ordered BeHg0.5Zn1.5O3 [#156] by PBEsol => elastic constant C44 20.30 GPa, Poisson's ratio (Hill average) 0.395, longitudinal speed of sound in a polycrystal 5.329 km/s, transverse speed of sound in a polycrystal 2.217 km/s, elastic Debye temperature 339.1 K
Hg5SeTe4 [R3m] by PET-OMat-S (machine-learned potential) => elastic constant C44 12.19 GPa, Poisson's ratio (Hill average) 0.312, longitudinal speed of sound in a polycrystal 2.632 km/s, transverse speed of sound in a polycrystal 1.377 km/s, elastic Debye temperature 139.2 K